We ran harmonic transition-state theory on RPBE//rev-vdW-DF2 on the surface reaction Al(CH3)3* + ScBr3* ⟶ Al(CH3)3Br* + ScBr2* on the Al/Sc-terminated Al3Sc(111) slab (remark: the saddle is only one stage's, and another may be higher; DFT didn't follow the whole path) and found that its log10 of the forward rate constant in s⁻¹ (200 °C, per site at unit coverages) is 4.3, its log10 of the forward rate constant in s⁻¹ (300 °C, per site at unit coverages) is 6.1 and its log10 of the forward rate constant in s⁻¹ (400 °C, per site at unit coverages) is 7.3. We ran harmonic transition-state theory on RPBE//rev-vdW-DF2 on NH3* dissociation to NH2* + H* at the (111) surface of copper and found that its log10 of the forward rate constant in s⁻¹ (200 °C) is -4.1, its log10 of the forward rate constant in s⁻¹ (300 °C) is -1.2, its log10 of the forward rate constant in s⁻¹ (400 °C) is 0.9, its log10 of the backward rate constant in s⁻¹ (300 °C, per site at unit coverages) is 5.2 and its log10 of the reaction probability per collision from the gas (300 °C) is -14.9. We ran harmonic transition-state theory on RPBE//rev-vdW-DF2 on the splitting of adsorbed CH3CH2C into adsorbed CH3CHC and one hydrogen adatom on the nitrogen-terminated (10-11) plane of epsilon-phase TaN (remark: the barrier may be too low, as DFT didn't follow the whole path) and found that its log10 of the forward rate constant in s⁻¹ (200 °C) is 7.9, its log10 of the forward rate constant in s⁻¹ (300 °C) is 8.8, its log10 of the forward rate constant in s⁻¹ (400 °C) is 9.5 and its log10 of the backward rate constant in s⁻¹ (300 °C, per site at unit coverages) is 4.3. When dissociation of adsorbed SiClCH2CHCH2 into adsorbed SiCH2CHCH2 and an adsorbed Cl atom on Si-terminated MnP-type RhSi(011) (axes b < a < c) is calculated with harmonic transition-state theory on r2SCAN+rVV10//rev-vdW-DF2 (remark: the same calculation in rev-vdW-DF2 missed its lab check on barriers), the log10 of the forward rate constant in s⁻¹ (200 °C) is 9.7, the log10 of the forward rate constant in s⁻¹ (300 °C) is 10.4, the log10 of the forward rate constant in s⁻¹ (400 °C) is 10.9 and the log10 of the backward rate constant in s⁻¹ (300 °C, per site at unit coverages) is 9.0. When the surface reaction CH3C(CH)NCHCHNC(CH2)CH3_ads → CH3C(CH)NCHCHNC(CH)CH3_ads + H_ads on NiAl(110), Al/Ni termination is calculated with harmonic transition-state theory on r2SCAN+rVV10//rev-vdW-DF2 (remark: the same calculation in rev-vdW-DF2 missed its lab check on barriers), the log10 of the forward rate constant in s⁻¹ (200 °C) is 9.6, the log10 of the forward rate constant in s⁻¹ (300 °C) is 10.2, the log10 of the forward rate constant in s⁻¹ (400 °C) is 10.6 and the log10 of the backward rate constant in s⁻¹ (300 °C, per site at unit coverages) is 7.8. We ran harmonic transition-state theory on RPBE//rev-vdW-DF2 on CH2NC(CH3)NC* dissociation to CHNC(CH3)NC* + H* at the (111) surface of nickel and found that its log10 of the forward rate constant in s⁻¹ (200 °C) is 7.2, its log10 of the forward rate constant in s⁻¹ (300 °C) is 8.3, its log10 of the forward rate constant in s⁻¹ (400 °C) is 9.0 and its log10 of the backward rate constant in s⁻¹ (300 °C, per site at unit coverages) is 7.0. When the reaction of adsorbed cyclo[CCCH2CH2CHCHCH2CH] with adsorbed O to adsorbed cyclo[CCCH2CH2CCHCH2CH] and OH on Ru(0001) is calculated with harmonic transition-state theory on optB88-vdW//rev-vdW-DF2 (remark: the same calculation in rev-vdW-DF2 missed its lab check on barriers), the log10 of the forward rate constant in s⁻¹ (200 °C, per site at unit coverages) is -1.1, the log10 of the forward rate constant in s⁻¹ (300 °C, per site at unit coverages) is 1.5, the log10 of the forward rate constant in s⁻¹ (400 °C, per site at unit coverages) is 3.3 and the log10 of the backward rate constant in s⁻¹ (300 °C, per site at unit coverages) is 5.7. When the reaction SiH2Br* → SiHBr* + H* on Si-terminated C49-TiSi2(021) (axes a < c < b) is calculated with harmonic transition-state theory on r2SCAN+rVV10//rev-vdW-DF2 (remark: the same calculation in rev-vdW-DF2 missed its lab check on barriers; the barrier may be too low, as DFT didn't follow the whole path), the log10 of the forward rate constant in s⁻¹ (200 °C) is 7.3, the log10 of the forward rate constant in s⁻¹ (300 °C) is 8.4, the log10 of the forward rate constant in s⁻¹ (400 °C) is 9.1 and the log10 of the backward rate constant in s⁻¹ (300 °C, per site at unit coverages) is 5.4. We ran harmonic transition-state theory on r2SCAN+rVV10//rev-vdW-DF2 on the reaction Al(acac)(CH3)* → Al(acac)* + CH3* on Mo(110) (acac: acetylacetonate) (remark: the same calculation in rev-vdW-DF2 missed its lab check on barriers) and found that its log10 of the forward rate constant in s⁻¹ (200 °C) is 1.0, its log10 of the forward rate constant in s⁻¹ (300 °C) is 3.0, its log10 of the forward rate constant in s⁻¹ (400 °C) is 4.4 and its log10 of the backward rate constant in s⁻¹ (300 °C, per site at unit coverages) is 4.3. When the elementary step SiBr3CH3* + * → SiBr2CH3* + Br* on TaSi2(10-12) with Si termination is calculated with harmonic transition-state theory on r2SCAN+rVV10//rev-vdW-DF2 (remark: the same calculation in rev-vdW-DF2 missed its lab check on barriers), the log10 of the forward rate constant in s⁻¹ (200 °C) is 7.2, the log10 of the forward rate constant in s⁻¹ (300 °C) is 8.1, the log10 of the forward rate constant in s⁻¹ (400 °C) is 8.7, the log10 of the backward rate constant in s⁻¹ (300 °C, per site at unit coverages) is -1.7 and the log10 of the reaction probability per collision from the gas (300 °C) is -4.6. When the reaction Ir(CH2CHCHCH2)(Cp)* + O* → Ir(CH2CHCCH2)(Cp)* + OH* on Ir(111) is calculated with harmonic transition-state theory on r2SCAN+rVV10//rev-vdW-DF2 (remark: the same calculation in rev-vdW-DF2 missed its lab check on barriers; a lower path, on which other bonds change too, may exist; no saddle was found on the path), the log10 of the forward rate constant in s⁻¹ (200 °C, per site at unit coverages) is 8.4, the log10 of the forward rate constant in s⁻¹ (300 °C, per site at unit coverages) is 9.4, the log10 of the forward rate constant in s⁻¹ (400 °C, per site at unit coverages) is 10.1 and the log10 of the backward rate constant in s⁻¹ (300 °C, per site at unit coverages) is -18.3. When the elementary step NbF2* + * → NbF* + F* on NbSi2(10-12) with Si termination is calculated with harmonic transition-state theory on r2SCAN+rVV10//rev-vdW-DF2 (remark: the same calculation in rev-vdW-DF2 missed its lab check on barriers; the surface itself rearranges; the saddle has no imaginary mode on a rigid slab), the log10 of the forward rate constant in s⁻¹ (200 °C) is 5.4, the log10 of the forward rate constant in s⁻¹ (300 °C) is 6.7 and the log10 of the forward rate constant in s⁻¹ (400 °C) is 7.6. When the reaction HiPr-amd* → iPr-amd* + H* on Si-terminated CoSi2(111) (HiPr-amd: N,N'-diisopropylacetamidine, iPr-amd: N,N'-diisopropylacetamidinate) is calculated with harmonic transition-state theory on RPBE//rev-vdW-DF2 (remark: the barrier may be too low, as DFT didn't follow the whole path), the log10 of the forward rate constant in s⁻¹ (200 °C) is 4.2, the log10 of the forward rate constant in s⁻¹ (300 °C) is 5.7, the log10 of the forward rate constant in s⁻¹ (400 °C) is 6.8, the log10 of the backward rate constant in s⁻¹ (300 °C, per site at unit coverages) is 8.7 and the log10 of the reaction probability per collision from the gas (300 °C) is -13.6. We ran harmonic transition-state theory on rev-vdW-DF2 on the reaction Ti(N(CH3)2)2(NH)Cl2* → Ti(N(CH3)2)2(HCl)NCl* on N/Ti-terminated TiN(100) (remark: this method missed its lab check on barriers) and found that its log10 of the forward rate constant in s⁻¹ (200 °C) is -5.1, its log10 of the forward rate constant in s⁻¹ (300 °C) is -1.8, its log10 of the forward rate constant in s⁻¹ (400 °C) is 0.5 and its log10 of the backward rate constant in s⁻¹ (300 °C) is 11.9. We ran harmonic transition-state theory on r2SCAN+rVV10//rev-vdW-DF2 on HF* dissociation to F* and H* on the Ni/Si-terminated NiSi(111) surface (remark: the same calculation in rev-vdW-DF2 missed its lab check on barriers) and found that its log10 of the forward rate constant in s⁻¹ (200 °C) is 10.8, its log10 of the forward rate constant in s⁻¹ (300 °C) is 10.9, its log10 of the forward rate constant in s⁻¹ (400 °C) is 10.9, its log10 of the backward rate constant in s⁻¹ (300 °C, per site at unit coverages) is -9.2 and its log10 of the reaction probability per collision from the gas (300 °C) is -0.9. We ran harmonic transition-state theory on rev-vdW-DF2 on the conversion of adsorbed WCl6 and adsorbed zinc into adsorbed WCl5 and adsorbed ZnCl on W(110) (remark: this method missed its lab check on barriers; only an estimate, as no saddle converged) and found that its log10 of the forward rate constant in s⁻¹ (200 °C, per site at unit coverages) is 12.2, its log10 of the forward rate constant in s⁻¹ (300 °C, per site at unit coverages) is 12.2, its log10 of the forward rate constant in s⁻¹ (400 °C, per site at unit coverages) is 12.3 and its log10 of the backward rate constant in s⁻¹ (300 °C, per site at unit coverages) is -17.5. When the elementary step MoO2(NH2)Br* → MoO2Br* + NH2* on the Mo/N termination of β-Mo2N(001) is calculated with harmonic transition-state theory on optB88-vdW//rev-vdW-DF2 (remark: the same calculation in rev-vdW-DF2 missed its lab check on barriers), the log10 of the forward rate constant in s⁻¹ (200 °C) is 3.9, the log10 of the forward rate constant in s⁻¹ (300 °C) is 5.6, the log10 of the forward rate constant in s⁻¹ (400 °C) is 6.7 and the log10 of the backward rate constant in s⁻¹ (300 °C, per site at unit coverages) is 11.7. We ran harmonic transition-state theory on optB88-vdW//rev-vdW-DF2 on CHC(ads) → C2(ads) + H(ads) on Si-terminated tetragonal MoSi2(112) (remark: the same calculation in rev-vdW-DF2 missed its lab check on barriers) and found that its log10 of the forward rate constant in s⁻¹ (200 °C) is -6.7, its log10 of the forward rate constant in s⁻¹ (300 °C) is -3.2, its log10 of the forward rate constant in s⁻¹ (400 °C) is -0.7 and its log10 of the backward rate constant in s⁻¹ (300 °C, per site at unit coverages) is 4.4. We ran harmonic transition-state theory on RPBE//rev-vdW-DF2 on the surface reaction CNH2_ads → CNH_ads + H_ads on CoAl(110), Al/Co termination and found that its log10 of the forward rate constant in s⁻¹ (200 °C) is -1.6, its log10 of the forward rate constant in s⁻¹ (300 °C) is 0.9, its log10 of the forward rate constant in s⁻¹ (400 °C) is 2.7 and its log10 of the backward rate constant in s⁻¹ (300 °C, per site at unit coverages) is 0.5. We ran harmonic transition-state theory on RPBE//rev-vdW-DF2 on CH2C(C)O* dissociation to CHC(C)O* + H* at the (211) surface of rhodium and found that its log10 of the forward rate constant in s⁻¹ (200 °C) is 8.0, its log10 of the forward rate constant in s⁻¹ (300 °C) is 9.0, its log10 of the forward rate constant in s⁻¹ (400 °C) is 9.8 and its log10 of the backward rate constant in s⁻¹ (300 °C, per site at unit coverages) is 7.0. When the reaction CH3CH2CH2CH* → CH3CH2CH2C* + H* on Al-terminated θ-CuAl2(001) is calculated with harmonic transition-state theory on optB88-vdW//rev-vdW-DF2 (remark: the same calculation in rev-vdW-DF2 missed its lab check on barriers; the surface itself rearranges), the log10 of the forward rate constant in s⁻¹ (200 °C) is 0.6, the log10 of the forward rate constant in s⁻¹ (300 °C) is 2.8, the log10 of the forward rate constant in s⁻¹ (400 °C) is 4.4 and the log10 of the backward rate constant in s⁻¹ (300 °C, per site at unit coverages) is 4.3. We ran harmonic transition-state theory on RPBE//rev-vdW-DF2 on SiBr3(ads) → SiBr2(ads) + Br(ads) on Si-terminated tetragonal WSi2(112) (remark: the saddle has no imaginary mode on a rigid slab; the saddle is mainly another motion than the bond's breaking) and found that its log10 of the forward rate constant in s⁻¹ (200 °C) is 7.2, its log10 of the forward rate constant in s⁻¹ (300 °C) is 8.1, its log10 of the forward rate constant in s⁻¹ (400 °C) is 8.7 and its log10 of the backward rate constant in s⁻¹ (300 °C, per site at unit coverages) is 5.1. When the reaction of adsorbed Al(CH3)2 with adsorbed TiBr4 to give adsorbed Al(CH3)2Br and adsorbed TiBr3 on Al-terminated γ-TiAl(110) is calculated with harmonic transition-state theory on RPBE//rev-vdW-DF2 (remark: may include the slab's own magnetism; a lower minimum lies just before the saddle), the log10 of the forward rate constant in s⁻¹ (200 °C, per site at unit coverages) is 10.7, the log10 of the forward rate constant in s⁻¹ (300 °C, per site at unit coverages) is 10.9 and the log10 of the forward rate constant in s⁻¹ (400 °C, per site at unit coverages) is 11.1. We ran harmonic transition-state theory on rev-vdW-DF2 on the elementary step Al(N(CH3)2)Cl* → Cl* + Al(N(CH3)2)* on the Al/Rh termination of RhAl(110) (remark: this method missed its lab check on barriers) and found that its log10 of the forward rate constant in s⁻¹ (200 °C) is 6.9, its log10 of the forward rate constant in s⁻¹ (300 °C) is 8.1, its log10 of the forward rate constant in s⁻¹ (400 °C) is 9.0 and its log10 of the backward rate constant in s⁻¹ (300 °C, per site at unit coverages) is 11.0. When the step in which adsorbed Al(C2H5)2 and adsorbed TiBr4 react to give adsorbed Al(C2H5)2Br and adsorbed TiBr3 on Al-terminated Al3Ti(110) is calculated with harmonic transition-state theory on RPBE//rev-vdW-DF2 (remark: the program warned about an electronic state; a reactant or product has no intact minimum), the log10 of the forward rate constant in s⁻¹ (200 °C, per site at unit coverages) is 7.0, the log10 of the forward rate constant in s⁻¹ (300 °C, per site at unit coverages) is 7.9 and the log10 of the forward rate constant in s⁻¹ (400 °C, per site at unit coverages) is 8.5. We ran harmonic transition-state theory on RPBE//rev-vdW-DF2 on the reaction CH2NH* → CHNH* + H* on Co(0001) and found that its log10 of the forward rate constant in s⁻¹ (200 °C) is 10.9, its log10 of the forward rate constant in s⁻¹ (300 °C) is 11.3, its log10 of the forward rate constant in s⁻¹ (400 °C) is 11.6, its log10 of the backward rate constant in s⁻¹ (300 °C, per site at unit coverages) is 8.6 and its log10 of the reaction probability per collision from the gas (300 °C) is -1.6. We ran harmonic transition-state theory on r2SCAN+rVV10//rev-vdW-DF2 on the step in which adsorbed Al(CH3)2 and adsorbed RuCl2(CO)3 react to give adsorbed Al(CH3)2Cl and adsorbed RuCl(CO)3 on Al-terminated RuAl(100) (remark: the same calculation in rev-vdW-DF2 missed its lab check on barriers; close to its periodic image, so may depend on the cell's size; no saddle, as the path falls straight to the products) and found that its log10 of the forward rate constant in s⁻¹ (200 °C, per site at unit coverages) is 12.7, its log10 of the forward rate constant in s⁻¹ (300 °C, per site at unit coverages) is 12.6, its log10 of the forward rate constant in s⁻¹ (400 °C, per site at unit coverages) is 12.6 and its log10 of the backward rate constant in s⁻¹ (300 °C, per site at unit coverages) is 2.0. We ran harmonic transition-state theory on r2SCAN+rVV10//rev-vdW-DF2 on the surface reaction CCCC_ads → CCC_ads + C_ads at the Al/Ir-terminated (110) surface of IrAl (remark: the same calculation in rev-vdW-DF2 missed its lab check on barriers) and found that its log10 of the forward rate constant in s⁻¹ (200 °C) is -13.5, its log10 of the forward rate constant in s⁻¹ (300 °C) is -8.8, its log10 of the forward rate constant in s⁻¹ (400 °C) is -5.5 and its log10 of the backward rate constant in s⁻¹ (300 °C, per site at unit coverages) is -1.0. We ran harmonic transition-state theory on optB88-vdW//rev-vdW-DF2 on the reaction Ti(cyclo[CCHCHCHCH])(Cp)* → Ti(Cp)* + cyclo[CCHCHCHCH]* on Si-terminated TiSi(210) (axes b < c < a) (remark: the same calculation in rev-vdW-DF2 missed its lab check on barriers) and found that its log10 of the forward rate constant in s⁻¹ (200 °C) is 8.6, its log10 of the forward rate constant in s⁻¹ (300 °C) is 9.3, its log10 of the forward rate constant in s⁻¹ (400 °C) is 9.8 and its log10 of the backward rate constant in s⁻¹ (300 °C, per site at unit coverages) is 10.1. We ran harmonic transition-state theory on r2SCAN+rVV10//rev-vdW-DF2 on the surface reaction C2H2_ads → CHC_ads + H_ads on CoSi(100), Co/Si termination (remark: the same calculation in rev-vdW-DF2 missed its lab check on barriers; the slab's lower magnetic state isn't used) and found that its log10 of the forward rate constant in s⁻¹ (200 °C) is 6.7, its log10 of the forward rate constant in s⁻¹ (300 °C) is 7.9, its log10 of the forward rate constant in s⁻¹ (400 °C) is 8.7, its log10 of the backward rate constant in s⁻¹ (300 °C, per site at unit coverages) is 11.1 and its log10 of the reaction probability per collision from the gas (300 °C) is 0.0.